Q: What does hybrid DFT (HSE06) give for a Fe interstitial (Fe_i) in cubic diamond (C) (charge state -2) (remark: from a small supercell, whose images affect the defect strongly)?
A: The 7th shortest Fe–C interatomic distance is 1.85 angstrom and the Fe–C stretching force constant for the 7th nearest C atom is 18.1 eV/Å².

Task: estimate the DFT-PBEsol result for Fe on Si's site in 3C-SiC in F-43m (neutral) (remark: from a small supercell, whose images affect the defect strongly).
Answer: nearest-neighbor Fe–C distance (4 C atoms) 1.88 angstrom and longitudinal force constant ΦL(Fe–C) for the 4 C atoms nearest to Fe 9.5 eV/Å²